First-principles data

orthorhombic Ni2PdAgIn2 (Amm2) by hybrid DFT (HSE06) -> near-Fermi-level density of states (DOS, window half-width ≈ 0.2 eV) 0.284 states/eV per atom
orthorhombic Ta2W3N5 (Amm2), at a pressure of 5 GPa by DFT (r2SCAN) -> near-Fermi-level density of states (DOS, window half-width ≈ 0.2 eV) 0.368 states/eV per atom
tetragonal IrCoAl2 (P4/mmm), (001) plane strained biaxially by +3%, remaining dimensions unchanged by DFT-PBEsol -> near-Fermi-level density of states (DOS, window half-width ≈ 0.2 eV) 0.317 states/eV per atom, average Fermi velocity 4.060 10⁵ m/s, electron spin polarization in an energy window around EF 21.33 %, maximum atom-resolved spin moment 0.350 Bohr magnetons, E_strained − E_unstrained 31.87 meV atom⁻¹, mean in-plane stress (negative in compression) 12.97 GPa
T′-phase La2CuO4 by N12 -> near-Fermi-level density of states (DOS, window half-width ≈ 0.2 eV) 0.139 states/eV per atom
monoclinic Pt4NiCu5 (C2/m) by DFT-PBEsol -> near-Fermi-level density of states (DOS, window half-width ≈ 0.2 eV) 0.926 states/eV per atom, electron spin polarization in an energy window around EF -15.20 %, maximum atom-resolved spin moment 0.350 Bohr magnetons
tetragonal Ni3Ga (I4/mmm) by TASK -> near-Fermi-level density of states (DOS, window half-width ≈ 0.2 eV) 1.169 states/eV per atom, average Fermi velocity 2.027 10⁵ m/s
hexagonal NbMnGaC (P-6m2) by DFT-PBEsol -> near-Fermi-level density of states (DOS, window half-width ≈ 0.2 eV) 0.661 states/eV per atom, electron spin polarization in an energy window around EF -3.14 %, maximum atom-resolved spin moment 0.887 Bohr magnetons
hexagonal Pd2Si (P63/mmc), at a pressure of 15 GPa by vdW-DF -> near-Fermi-level density of states (DOS, window half-width ≈ 0.2 eV) 0.404 states/eV per atom
gamma TiAl, [110], [001] shear strain component = +1.5% by HSE03 -> near-Fermi-level density of states (DOS, window half-width ≈ 0.2 eV) 0.610 states/eV per atom, average Fermi velocity 5.002 10⁵ m/s, E_strained − E_unstrained 1.432 meV atom⁻¹, σ_shear 1.894 GPa
orthorhombic CoNiInSb (Pmma), -1.5% isotropic strain within the (100) plane by DFT (LDA) -> near-Fermi-level density of states (DOS, window half-width ≈ 0.2 eV) 0.765 states/eV per atom, maximum atom-resolved spin moment 0.000 Bohr magnetons, electron spin polarization in an energy window around EF -34.41 %
cubic InCoSb (F-43m) by OFR2 -> near-Fermi-level density of states (DOS, window half-width ≈ 0.2 eV) 0.657 states/eV per atom, average Fermi velocity 4.879 10⁵ m/s
tetragonal ordered Co3Al0.5Ga0.5 (P4/mmm), -0.75% isotropic strain within the (110) plane by DFT-PBEsol -> near-Fermi-level density of states (DOS, window half-width ≈ 0.2 eV) 1.438 states/eV per atom, electron spin polarization in an energy window around EF -72.21 %, maximum atom-resolved spin moment 1.555 Bohr magnetons, E_strained − E_unstrained 1.080 meV atom⁻¹, mean in-plane stress (negative in compression) -2.123 GPa